- Hf1 S2, atomically thin sheet, uniaxially strained in-plane by +3%, normal to a shortest lattice vector, remaining dimensions unchanged: MACE-MPA-0 (machine-learned potential) lowest optical phonon at the zone centre (negative if imaginary) 141.3 cm⁻¹